Compound; Symmetry; Method; Bulk modulus K [GPa]
orthorhombic Y2TaAs3O; Immm; SevenNet-0 (machine-learned potential); 93
triclinic C8H5ClP4; P-1; PET-OMat-S+D3(BJ) (machine-learned potential); 14